DFT results

compound & symmetry & system & functional & substitution energy [eV] \\
\hline
Cu3AsS4 & P-43m & N substituting for S, 1 in 16 & PET-OMAD-S (machine-learned potential) & 1.76 \\